{"compound": "oxygen vacancy near the interface between nitrided SiO2 and the polar faces of 4H-SiC", "system": "5.4 Å into the amorphous SiO2 film, measured from interface 2 (C-polar (000-1) surface of 4H-SiC in contact with nitrided SiO2), site with 2-fold coordination to Si", "method": "TASK", "remark": "one site in one model; a metastable level in HSE06; a lower state of another sort isn't counted; not converged with the cell's size; the same calculation in HSE06 missed its lab check", "E(+2/+1) − E_V in terms of the 4H-SiC valence band edge [eV]": 0.52}